We ran LDA on Co substituting for Sb (site 3 of 3) in hexagonal Sb2Te (space group P-3m1) (1 in 24) and found that its electronic DOS in a window of about ±0.4 eV centered on the Fermi energy is 0.349 states/eV per atom.
When Fe12B5Si (space group Immm) is calculated with LDA, the electronic DOS in a window of about ±0.4 eV centered on the Fermi energy is 0.997 states/eV per atom, the spin polarization near the Fermi level is -27.74 % and the maximum site-projected spin moment is 2.040 μB.
When Cd2Au2InSn (space group P-4m2) is calculated with revTPSS, the electronic DOS in a window of about ±0.4 eV centered on the Fermi energy is 0.354 states/eV per atom.
We ran LDA on CaIrAlGa5 (space group P4mm) and found that its electronic DOS in a window of about ±0.4 eV centered on the Fermi energy is 0.347 states/eV per atom.
We ran r²SCAN on URe3O12 (space group Im-3m) and found that its electronic DOS in a window of about ±0.4 eV centered on the Fermi energy is 0.347 states/eV per atom.
We ran HSE on a substitutional Lu impurity at the Y site (Lu_Y) (17-fold site) in Y3Ag3Ga8 (space group C2/m) (1 of 6 replaced) and found that its electronic DOS in a window of about ±0.4 eV centered on the Fermi energy is 0.229 states/eV per atom.
When La3V2N6 (space group I4/mmm) is calculated with HSEsol, the electronic DOS in a window of about ±0.4 eV centered on the Fermi energy is 0.160 states/eV per atom.
We ran r²SCAN on La2CuGa4Al3 (space group P-4m2) (remark: doubtful: the average over energy may be far from the value at the Fermi level itself, and can even change the other way) and found that its electronic DOS in a window of about ±0.4 eV centered on the Fermi energy is 0.278 states/eV per atom.
When PtIn2 (space group Fm-3m) is calculated with optB88-vdW, the electronic DOS in a window of about ±0.4 eV centered on the Fermi energy is 0.396 states/eV per atom.
We ran GGA-PBEsol on a substitutional Ta impurity at the Ti site (Ta_Ti) in TiMoCu (space group P4/nmm) (1 of 8 replaced) and found that its electronic DOS in a window of about ±0.4 eV centered on the Fermi energy is 0.576 states/eV per atom.
When neutral Ta on the Sn site (Ta_Sn) in Ta2Fe3Sn (space group P63/mmc) (36-site supercell) is calculated with HSE, the electronic DOS in a window of about ±0.4 eV centered on the Fermi energy is 0.597 states/eV per atom, the spin polarization near the Fermi level is 2.62 %, the net spin magnetic moment per cell is 51.09 μB and the maximum site-projected spin moment is 3.066 μB.
When a substitutional Ir impurity at the In site (Ir_In) (6-fold site) in Ni2In3 (space group P-3m1) (1 of 18 replaced) is calculated with SCAN+rVV10, the electronic DOS in a window of about ±0.4 eV centered on the Fermi energy is 0.461 states/eV per atom.
When Zr2TiVTe8 (space group C2/m) is calculated with LDA, the electronic DOS in a window of about ±0.4 eV centered on the Fermi energy is 0.534 states/eV per atom, the spin polarization near the Fermi level is 35.58 % and the maximum site-projected spin moment is 1.358 μB.
When a neutral Sc self-interstitial (Sc_i) in Sc2AuGa3 (space group P3m1) (36-site supercell) is calculated with TM, the electronic DOS in a window of about ±0.4 eV centered on the Fermi energy is 0.407 states/eV per atom.
We ran vdW-DF2 on IrCu8 (space group I4/mmm) and found that its electronic DOS in a window of about ±0.4 eV centered on the Fermi energy is 0.482 states/eV per atom.
We ran AM05 on BaAu11Zn (space group P-1) and found that its electronic DOS in a window of about ±0.4 eV centered on the Fermi energy is 0.278 states/eV per atom.